Ga4AlAs4Sb [Imm2] (uniaxial strain ∥ [001]: -3.6%) was studied in DFT-PBEsol (remark: doubtful: the gap is so narrow that the bands may be crossed or inverted), where its calculated energy band gap equals 0.11 eV.